First-principles data

reaction CHC(CH)O* + O* → CHC(C)O* + OH* on the Ru(10-15) surface by r²SCAN+rVV10//rev-vdW-DF2 (remark: not checked against measurements) => surface reaction energy ΔE, each adsorbate in its own cell 0.05 eV
a-SiO2 (4.1 OH/nm²), reaction O-[C5H13O2Si]* + Hf(MeCp)2Me(OMe) → O-Hf(MeCp)2(OMe)* + [C5H13O2Si]Me (Hf(MeCp)2Me(OMe) = methoxo(methyl)bis(methylcyclopentadienyl)hafnium) at a full inhibitor layer of trimethoxy(propyl)silane (bound by Si(nPr)(OMe)3 + H* → SiC5H13O2* + CH4O; 2.8 per nm²), less one molecule per cell,, supercell area of 1.45 nm² by r²SCAN+rVV10 (remark: not checked against measurements; a spectator ligand has slipped on or left its metal; one patch of a glass that a learned potential made; the slab has a lower form) => reaction energy before product desorption, relative to the separated reactants 0.25 eV
Br loss from adsorbed MoNBr to give MoN* and Br* on β-Mo2N(001) with Mo/N termination by RPBE//rev-vdW-DF2 (remark: this method puts whole depositions too far uphill) => surface reaction energy ΔE, each adsorbate in its own cell 0.73 eV
dissociation of adsorbed CHOH into adsorbed COH and H on Mo(110) by optB88-vdW//rev-vdW-DF2 (remark: not checked against measurements) => surface reaction energy ΔE, each adsorbate in its own cell -0.75 eV
the reaction Ti(NH2)Br3* → TiBr3* + NH2* on N/Ti-terminated TiN(100) by r²SCAN+rVV10//rev-vdW-DF2 (remark: this method puts whole depositions too far uphill) => surface reaction energy ΔE, each adsorbate in its own cell 1.57 eV
dissociation of adsorbed CH3CH2CH into adsorbed CH3CH2C and H on Ir(211) by optB88-vdW//rev-vdW-DF2 (remark: not checked against measurements) => surface reaction energy ΔE, each adsorbate in its own cell -0.49 eV
bare W(110) slab, reaction [S]* + AlMe2(OiPr) → Me* + [S]AlMe(OiPr)* (AlMe2(OiPr) = isopropoxodimethylaluminium) at a full inhibitor layer of butanethiol (bound by BuSH → C4H9* + S* + ½ H2; 2.7 per nm²), supercell area of 1.48 nm² by rev-vdW-DF2//r²SCAN+rVV10 (remark: not checked against measurements; the separated products may be too high) => net reaction energy with reactants and products at infinite separation 4.05 eV
the reaction CO* → C* + O* on Si-terminated CoSi2(111) precovered with 3.6 CO per nm², 1.12 nm² cell by r²SCAN+rVV10//rev-vdW-DF2 (remark: not checked against measurements) => surface reaction energy ΔE, each adsorbate in its own cell 1.66 eV
*SiH3 → *SiH2 + *H on t-WSi2(112) (tetragonal phase, Si-terminated) by RPBE//rev-vdW-DF2 (remark: not checked against measurements) => surface reaction energy ΔE, each adsorbate in its own cell -0.26 eV
elementary step AlH3Br* → AlH2Br* + H* at the Al/Sc-terminated (111) surface of Al3Sc by RPBE//rev-vdW-DF2 (remark: this method puts whole depositions too far uphill) => surface reaction energy ΔE, each adsorbate in its own cell -0.40 eV
Si36N22C28H54 model of a-SiCN:H at 39 at% H, reaction Si-H + HBr → Si-Br + H2 of one molecule with one Si-H bond, 3-bond average, typical sites by r²SCAN+rVV10 (remark: this method missed its lab check on reaction energies; the glass is a bond-switching model) => ΔEr (free gas + empty glass → reacted glass + free gaseous byproduct, < 0 if favorable) -0.79 eV
clean Si(001)-(2×1) under −3.0% biaxial strain, reaction P (second layer) + Si (top layer) → P (top layer) + Si (second layer) (direct exchange between the top two layers; the two bonded atoms swap places directly, with no adatom or vacancy to help), surface supercell of 2.22 nm² by RPBE//r²SCAN+rVV10 (remark: not checked against measurements) => reaction energy ΔE -0.60 eV, reaction energy to the product, at the best site found -0.65 eV
reaction Rh(MeCp)(chd)* + O* → Rh(MeCp)* + cyclo[CH(O)CHCH2CH2CHCH]* on Rh(211), chd: 1,3-cyclohexadiene by r²SCAN+rVV10//rev-vdW-DF2 (remark: this method puts whole depositions too far uphill; the slab's lower magnetic state isn't used) => surface reaction energy ΔE, each adsorbate in its own cell -0.85 eV
the reaction Ru(CH3)Cl3* + H* → RuCl3* + CH4* on Al-terminated RuAl(100) by rev-vdW-DF2 (remark: this method puts whole depositions too far uphill; a bond is so stretched that an adsorbate may be little more than its pieces) => surface reaction energy ΔE, each adsorbate in its own cell 0.21 eV
dissociation of adsorbed SiClN(CH3)2 into SiN(CH3)2* and Cl* on Si-terminated C54 TiSi2(111) by rev-vdW-DF2 (remark: not checked against measurements) => surface reaction energy ΔE, each adsorbate in its own cell 0.33 eV
hydroxylated rutile SnO2(110), with 4.7 terminal OH and 4.7 bridging OH per nm², etch step *Sn + *OH + HCl(g) → *Sn-Cl + H2O(g) (HCl turning OH into H2O), cell area 1.29 nm² by RPBE//r²SCAN+rVV10 (remark: not checked against measurements; sensitive to the slab's thickness) => reaction energy ΔE = E(separated products) − E(separated reactants) -0.30 eV, minimum ΔE_rxn over the sites sampled (separated reactants → separated products) -0.30 eV